According to GGA-PBEsol, wurtzite Al0.67Sc0.33N doped with Ge (18.8% of cation sites), charge-compensated by cation vacancies (6.25% of cation sites) (stress-free, one quasi-random Al20Sc16Ge9N48 cell) has a static dielectric tensor component ε11 = ε22 at constant strain (3 ∥ c) of 10.82 and a static relative permittivity εr along c at constant strain of 16.92. At the GGA-PBEsol level, wurtzite Al0.83Sc0.17N with 4.17% Y on the cation sublattice (stress-free, one quasi-random Al38Sc8Y2N48 cell, uniform polarization reversal through the layered hexagonal structure) (remark: the same calculation in r2SCAN+rVV10 missed its lab check; real films switch at far lower fields) shows a theoretical intrinsic coercivity from the steepest slope of the polarization-reversal path, forward of 17.3 MV/cm and a backward intrinsic coercive field (maximum-slope estimate from the switching path) of 17.2 MV/cm. According to r2SCAN on HSE06 geometries, an interstitial C atom in alpha-quartz silicon dioxide (P3221) (charge +1, spin 1/2, about C1 symmetry, nucleus: O with 2 Si at 1.58 to 1.63 Å, 3.57 Å from the atom with the most spin) (remark: a lower, rearranged state exists; in a test radical the isotropic part was over 25% off the all-electron value) has an isotropic ¹⁷O hyperfine constant A_iso of -9.59 MHz and an A_dip(¹⁷O) (A∥ = A_iso + 2A_dip) of -5.35 MHz. At the LAK on r2SCAN geometries level, an O atom (bonded to 2 Ga and 2 Zn; 2.94 Å from the defect) at interstitial H (charge -1; as a hydroxyl; nearest metals Ga at 2.3 Å, Ga at 2.3 Å, Zn at 2.4 Å, Zn at 2.5 Å and In at 3.2 Å) in amorphous InGaZnO4 (cooled at 270 K/ps) (remark: such values missed their lab check; a learned potential made the glass; metals trap two of the electrons, and in HSE06 such forms are almost never as stable as charge +1; includes a lasting rearrangement of the glass) shows a ¹⁷O quadrupolar coupling constant C_Q of -3.35 MHz.